Within DFT-r2SCAN, InP(100) with a CaSi overlayer is found to have a specific interface energy γi of -0.46 J/m2. Within r2SCAN with HSE06 band edges, Si(111) with a Ru2Si overlayer, with interfacial Zn (remark: this method failed its lab check) is found to have a φBn of 0.71 eV and a φBp of 0.40 eV.